Q: What does WC give for Ca2La2Ag2SeS5 in Cm?
A: The effective mass of electrons is 0.44 m_e.

Task: estimate the vdW-DF-cx result for barium calcium lanthanum oxide (BaCaLa2O5) in Immm, No. 71.
Answer: effective mass of electrons 0.80 m_e

Task: estimate the r2SCAN+D3(BJ) result for ZnMoO4 in P21/c.
Answer: effective mass of electrons 2.77 m_e

Task: estimate the r²SCAN result for niobium rhodium germanide (NbRhGe) in F-43m, No. 216.
Answer: effective mass of electrons 0.22 m_e

Q: What does HSE06 give for InGaY4P6 in Cm?
A: The effective mass of electrons is 0.35 m_e.

Task: estimate the r2SCAN+D3(BJ)-ATM result for TlInCl2F4 in C2/m, No. 12.
Answer: effective mass of electrons 0.55 m_e

Q: What does BEEF-vdW give for silver cobalt bromide (Ag2CoBr4) in I-42m, No. 121 (remark: doubtful)?
A: The effective mass of electrons is 6.50 m_e.

Task: estimate the BEEF-vdW result for rubidium yttrium thallium sulfide (RbY2TlS4) in P-6m2, No. 187 (remark: doubtful).
Answer: effective mass of electrons 1.51 m_e

Task: estimate the OFR2 result for SrCaMgPSb in Cmc21, No. 36.
Answer: effective mass of electrons 0.33 m_e

Task: estimate the r2SCAN+rVV10+SOC result for hafnium titanium platinum sulfide (HfTiPtS6) in P3m1, No. 156.
Answer: effective mass of electrons 0.95 m_e

Task: estimate the rVV10 result for LaAlSb2S6 in R3m, No. 160.
Answer: effective mass of electrons 0.32 m_e

Task: estimate the PBEsol result for scandium indium nitride (ScIn2N3) in P-3m1, No. 164.
Answer: effective mass of electrons 0.16 m_e

Task: estimate the PBEsol result for CaCu2SiTe4 in I-42m, No. 121.
Answer: effective mass of electrons 0.52 m_e

Q: What does PBEsol give for RbNaTl2BrCl3 in Pm, No. 6?
A: The effective mass of electrons is 0.43 m_e.

Task: estimate the r²SCAN result for CaSb2HfO6 in R3, No. 146 (remark: doubtful).
Answer: effective mass of electrons 0.71 m_e

Task: estimate the PBEsol result for NaBaSrO6I in F-43m.
Answer: effective mass of electrons 0.48 m_e

Q: What does PBEsol give for MgHg2Zn2Te5 in I-4m2?
A: The effective mass of electrons is 0.04 m_e.

Q: What does r²SCAN give for rubidium silver chloride (Rb2AgCl7) in I4/mmm, No. 139?
A: The effective mass of electrons is 0.47 m_e.

Task: estimate the LDA result for PGaSO6 in P312, No. 149.
Answer: effective mass of electrons 0.58 m_e

Task: estimate the r2SCAN+D4 result for Ca4AsPF2 in Pmm2, No. 25.
Answer: effective mass of electrons 0.33 m_e

Task: estimate the mBJ result for Al2BiSbO8 in Cmmm, No. 65.
Answer: effective mass of electrons 0.30 m_e

Q: What does LAK give for Ca2BiIO6 in R3, No. 146?
A: The effective mass of electrons is 0.68 m_e.

Q: What does PBEsol give for Zn2CdTeO6 in R3, No. 146?
A: The effective mass of electrons is 0.21 m_e.

Task: estimate the r²SCAN result for Cs2Mg2SnTe4 in C2/m.
Answer: effective mass of electrons 0.45 m_e

Q: What does AM05 give for CsMgAuSe2 in Cmme (remark: doubtful)?
A: The effective mass of electrons is 0.41 m_e.

Q: What does r²SCAN give for magnesium cyanamide (MgCN2) in R-3m, No. 166?
A: The effective mass of electrons is 0.94 m_e.

Task: estimate the LDA result for GaAl2BAs4 in Amm2, No. 38.
Answer: effective mass of electrons 0.21 m_e

Q: What does r²SCAN give for ordered Hg0.25Zn0.75Se in P3m1, No. 156?
A: The effective mass of electrons is 0.09 m_e.

Task: estimate the PBEsol result for RbAgTl2BrCl3 in Pm.
Answer: effective mass of electrons 0.37 m_e

Q: What does PBEsol give for CsMgSbBr6 in P312, No. 149 (remark: doubtful)?
A: The effective mass of electrons is 0.98 m_e.

Task: estimate the r²SCAN result for Na2YSbSe4 in P2/m, No. 10 (remark: doubtful).
Answer: effective mass of electrons 0.25 m_e

Task: estimate the LDA+U result for lutetium scandium copper oxide (LuScCu2O4) in P-3m1, No. 164.
Answer: effective mass of electrons 0.59 m_e